First-principles data

compound & system & method & remark & energy barrier for the surface reaction from the adsorbed initial state [eV] \\
\hline
reaction Ru(C6H6)(chd)* → Ru(cyclo[CCHCHCHCHCH])(chd)* + H* on Ru(0001) precovered with 3.8 CO per nm² & 1.59 nm² cell, chd: 1,3-cyclohexadiene & RPBE//rev-vdW-DF2 & the reactant is unbound in this method, so this means little & 0.67 \\